HSE run on V3Ca2O8 in C2/m finished: calculated energy band gap = 2.47 eV
r²SCAN run on GaMnFe2 in P4/mmm, H_i finished: single-atom hydrogen binding energy in the host = 0.31 eV, effective volume of one added hydrogen atom = 0.5 Å^3, M_tot(host cell + one H atom) − M_tot(host cell) = -0.69 Bohr magnetons, net magnetic moment reduction caused by one added H atom = 0.69 Bohr magnetons
r²SCAN run on Bi3LuO6 in I-42m finished: magnetic moment per atom = 0.00 μB/atom
r2SCAN+rVV10 run on AgBiTe2 in R-3m finished: density = 8.18 g/cc, crystal binding energy relative to isolated atoms = 2.87 eV/atom, DOS(EF) = 0.036 per eV per atom [expt.: AgBiTe2 (phase not stated): density 8.14 g/cm³ (X-ray density)]
DD-RSH-CAM with spin-orbit coupling run on Al4Ga2O9 in C2/m finished: calculated smallest vertical gap relative to the band gap Eg, both from DD-RSH-CAM = 0.12 eV
r2SCAN+rVV10 run on InVO4 (indium orthovanadate) in Pnma, (110) surface finished: specific surface energy = 0.98 J/m^2
r²SCAN run on SnCoFe2 (110) in Cmcm finished: specific surface energy = 1.09 J/m^2
r2SCAN+rVV10 run on GeSb3Te6 in R-3m finished: E_exf per unit area = 22.6 meV/Å², exfoliation energy without dispersion correction = 7.2 meV/Å²
r2SCAN+rVV10 run on Ba2CsPCl2 in P63/mmc finished: atomic volume = 36.6 A^3/atom
G0W0 from r2SCAN run on α-lithium metaaluminate in R-3m finished: smallest direct bandgap in single-shot GW (G₀W₀) with spin–orbit effects = 10.21 eV, calculated difference between the direct and fundamental band gaps (G0W0+SOC) = 0.11 eV
r²SCAN run on Ru2Ge3 in P-4c2 finished: magnetic moment per atom = 0.00 μB/atom
HSEsol run on AgCd26Se26At in R3m finished: magnetic moment per atom = 0.00 μB/atom